A Pb atom occupying a P lattice site (3-fold site) in MgP₂ [Cmce] (1-in-48 replacement) was studied in PET-OMat-S (machine-learned potential), where its energy of substitution equals 1.92 eV.
In substituting for Hf (next to 2 S, 2 Se and 2 Te) in Hf2S2SeTe [Pm] (1 in 8) was studied in rev-vdW-DF2, where its energy of substitution equals 3.30 eV.
Zr₆MoWN₁₂ [Cm] was studied in r²SCAN, where its cell volume per atom equals 12.5 Å^3/atom.
Within HISS, the (001) surface of VMo2 [I4/mmm] (13.8 Å film) is found to have an electronic DOS in a window of about ±0.2 eV centered on the Fermi energy of 0.824 states/eV per atom.
a TaNb₂VC₂(112̄0) slab [P3m1] (7.7 Å thick film) was studied in HISS+SOC (remark: doubtful: it includes the strain energy of another functional's geometry), where its surface energy σ equals 3.56 J/m².
Within MACE-MPA-0 (machine-learned potential), a neutral Au-on-La antisite in LaAuS2 [Pmma] (32-atom cell, from the pure elements) is found to have a formation energy of 6.81 eV.
Within HSE06, Sn substituting for Bi in hexagonal K3Bi [P63/mmc] (1 in 6) (remark: doubtful: the moment doesn't fit the electron count, so bands are partly filled on this k-mesh) is found to have a calculated energy gap between occupied and unoccupied states of 0.000 eV, a net spin magnetic moment per cell of 1.25 μB and a largest on-site spin moment of 0.625 μB.
Within r²SCAN, Tl₅Br₄I [C2/m] (remark: doubtful) is found to have a CBM effective mass of 0.32 m0.
Within HSE06, YbSb₂O₄Cl [P4/mmm] (remark: 4f levels left out) is found to have a calculated bandgap of 0.00 eV.
Within GGA-PBEsol, Nb₁₀PtAu [P1̄] is found to have an electronic DOS in a window of about ±0.4 eV centered on the Fermi energy of 0.884 states/eV per atom, a Hill-averaged shear modulus G_H of 58.87 GPa, a VRH Young's modulus of 160.7 GPa, a largest normal-mode wavenumber at the simulation cell's Brillouin-zone center of 239.5 1/cm, a ΔE_mix vs. C2/m Nb₅Pt and C2/m Nb₅Au of 2.816 meV atom⁻¹ and a Poisson's ratio (Hill) of 0.365.
a ScCo₄Sb₂(100) slab [P4₂/mnm] (7.3 Å thick film) was studied in LDA, where its electronic DOS in a window of about ±0.2 eV centered on the Fermi energy equals 1.432 states/eV per atom, its spin polarization around the Fermi energy equals -56.21 % and its largest on-site spin moment equals 1.650 μB.
A neutral Pd-on-Hf antisite defect (15-fold site) in Hf₂TiPd₄As₄ [P1] (33-atom supercell) was studied in HSE06, where its calculated energy gap between occupied and unoccupied states equals 0.000 eV.